Au5Ag2Al (Pbam), (100) surface, 8.4 Å film | DFT-HSE06 (remark: doubtful: it includes the strain energy of another functional's geometry) | surface energy per unit area: 0.94 J/m^2
rock-salt ZrN, Y incorporated on the Zr sublattice (Y$_\text{Zr}$), 1-in-16 replacement | DFT-PBEsol (remark: doubtful) | ΔE$_{sub}$: 0.15 eV
Cu$_4$Ge$_2$S$_2$Te$_3$Se (P1, No. 1) | PET-OMat-S (machine-learned potential) | volume: 23.6 Å³/atom
AlCu$_5$Ti$_6$ (P4mm, No. 99), neutral Al antisite on the Ti site (Al$_\text{Ti}$) (site 5 of 6), 48-atom simulation cell, with respect to the elemental phases | PET-MAD-S 1.6 (machine-learned potential) | formation energy: -0.03 eV
SrRhCoSi2 (I-4m2), (100) surface, 8.0 Å film | DFT-PBEsol | workfunction: 3.95 eV
(100) AlZn$_2$BaGe surface (I4mm, No. 107), 11.1-Å-thick slab | DFT-HSE06 | density of states within about 0.2 eV of the Fermi energy: 0.268 states/eV per atom
(10$\bar{1}$0) GaZr$_2$ surface (P6$_3$/mmc, No. 194), 16.7-Å-thick slab | DFT-r2SCAN | surface energy per unit area: 2.03 J/m^2
Zn$_4$Pt$_2$Ba, film, in (100) orientation,, thickness t ≈ 8 Å (ordered-cell indices), Mg substitution at the outermost Zn sites | DFT-r2SCAN | density of states within about 0.2 eV of the Fermi energy: 0.378 states/eV per atom
Pd$_3$Zr$_2$Te$_{10}$ (P$\bar{1}$, No. 2), neutral Te monovacancy (V$_\text{Te}$) (site 5 of 5), 30-atom simulation cell, with respect to the elemental phases | MACE-MPA-0 (machine-learned potential) (remark: doubtful: it includes the strain energy of another functional's geometry) | formation energy: 1.05 eV
InSrBa, film, in (110) orientation,, approximately 14 Å thick | DFT-PBEsol | workfunction: 2.76 eV
In$_2$Al$_2$SbTe$_3$ (Imm2, No. 44) | DFT-r2SCAN | volume: 27.2 Å³/atom
Pt$_3$PdGe$_2$ (Pmc2$_1$, No. 26), neutral Pt monovacancy (V$_\text{Pt}$) (site 3 of 3), periodic cell with 24 atoms | HSEsol | density of states within about 0.4 eV of the Fermi energy: 0.160 states/eV per atom